Simulation summary

Compound; Symmetry; Case; Theory; Ionization energy [eV]
Zn2WO4; C2/c; (010) surface; r2SCAN; 6.1
(103)-oriented BaMgTe2 surface; Pnma, no. 62; -; r2SCAN+rVV10; 4.8
Na4IrO5; I4; (110) surface; r2SCAN; 3.7
cobaltite (cobalt arsenide sulfide); -; (010) surface, no spin; r2SCAN+rVV10; 5.6
V2As24O41; P222; (011) surface; r2SCAN; 6.1
(10-1)-oriented Ca2YNbO6 surface; P21/c, no. 14; -; r2SCAN; 5.8
AuInO2; P63/mmc; (10-10) surface; r2SCAN; 5.4
(001)-oriented YTeBr surface; Pmmn, no. 59; -; r2SCAN+rVV10; 5.8